When Rb substituting for Cs in Cs2CuF6 [Fm-3m] (25% Rb) is calculated with PBE+U (remark: doubtful: the average over energy may be far from the value at the Fermi level itself, and can even change the other way), the density of states within about 0.4 eV of the Fermi energy is 0.454 states/eV per atom and the spin polarisation in the vicinity of the Fermi level is 60.75 %. We ran DFT-PBEsol on trigonal Ge3C [P3m1, trigonal] (remark: doubtful) and found that its density of states within about 0.4 eV of the Fermi energy is 0.179 states/eV per atom. We ran DFT-PBE on IrNi3Ge2Si2 [Pm] and found that its density of states within about 0.4 eV of the Fermi energy is 0.324 states/eV per atom. We ran r2SCAN+D3(BJ) on a neutral Se vacancy (VSe) in trigonal TiMoS3Se [P3m1, trigonal] (24-atom simulation cell) (remark: doubtful: the average over energy may be far from the value at the Fermi level itself, and can even change the other way) and found that its density of states within about 0.4 eV of the Fermi energy is 0.179 states/eV per atom. When an Al-for-Hg substitution (AlHg) in hexagonal MgPtHgSi [P6_3mc, hexagonal] (1 out of 8) is calculated with DFT-PBE, the density of states within about 0.4 eV of the Fermi energy is 0.359 states/eV per atom. When a neutral Hf vacancy (VHf) in orthorhombic CrTiHfN3 [Imm2, orthorhombic] (30-atom simulation cell) is calculated with DFT-PBEsol, the density of states within about 0.4 eV of the Fermi energy is 0.301 states/eV per atom, the spin polarisation in the vicinity of the Fermi level is -6.44 %, the total spin magnetic moment of the cell is 10.76 μB and the maximum local spin moment is 2.501 μB. When a neutral Ag vacancy (VAg) in tetragonal Ti2Ag [I4/mmm, tetragonal] (27-atom simulation cell) is calculated with DFT-PBE, the density of states within about 0.4 eV of the Fermi energy is 0.817 states/eV per atom. We ran r2SCAN+D3(BJ) on a neutral Ti vacancy (VTi) in trigonal HfTiSe4 [P-3m1, trigonal] (24-atom simulation cell) and found that its density of states within about 0.4 eV of the Fermi energy is 0.358 states/eV per atom. We ran DFT (LDA) on a Cu-for-Ni substitution (CuNi) in cubic Laves phase ScNi2 (1 out of 16) and found that its density of states within about 0.4 eV of the Fermi energy is 0.756 states/eV per atom. When Pb substituting for As (site 2 of 2) in TiAs [P63/mmc] (1 in 16) is calculated with r2SCAN+rVV10, the density of states within about 0.4 eV of the Fermi energy is 0.533 states/eV per atom. We ran DFT-PBE on a Fe-for-Co substitution (FeCo) in orthorhombic CoNiF4 [Cmmm, orthorhombic] (1 out of 4) (remark: doubtful) and found that its density of states within about 0.4 eV of the Fermi energy is 0.598 states/eV per atom and its spin polarisation in the vicinity of the Fermi level is -40.77 %. When PbSiGe2 [R3m] is calculated with DFT-PBE, the density of states within about 0.4 eV of the Fermi energy is 0.180 states/eV per atom. We ran DFT-r2SCAN on a Li-for-Cu substitution (LiCu) (site 1 of 3) in monoclinic ZrTiCu2 [Cm, monoclinic] (1 out of 12) and found that its density of states within about 0.4 eV of the Fermi energy is 0.967 states/eV per atom. We ran DFT-PBEsol on a Se-for-Br substitution (SeBr) in a sheet of Ca2CuO2Br2 (1 out of 8) and found that its density of states within about 0.4 eV of the Fermi energy is 0.184 states/eV per atom. When a Zn-for-Au substitution (ZnAu) in tetragonal SrAuSi3 [I4mm, tetragonal] (1 out of 5) is calculated with revPBE, the density of states within about 0.4 eV of the Fermi energy is 0.260 states/eV per atom. When cubic Y3ScCu4 [Im-3m, cubic] is calculated with DFT-PBE, the density of states within about 0.4 eV of the Fermi energy is 0.771 states/eV per atom.